DFT results

transition-state theory on ωB97M-V//r²SCAN+rVV10 gives the reaction [C2H2N3]* + Mo(CO)6 → [C2H2N3]Mo(CO)5* + CO at a full inhibitor layer of 1,2,4-triazole (bound by triazole + OH* → C2H2N3* + H2O; 3.4 per nm²), less one molecule per cell, on a-SiO$_{2}$ with an OH site density of 4.1 sites/nm² (lateral cell area 1.45 nm², under 10 Pa of gas) (remark: not checked against measurements; one patch of a glass that a learned potential made; the slab has a lower form; with estimated vibrations) an E$_{a}$ for desorption of the gaseous product (Arrhenius, 250 °C) of 0.25 eV and a log10 of the desorption rate constant of the gaseous product in s⁻¹ at 250 °C of 11.1.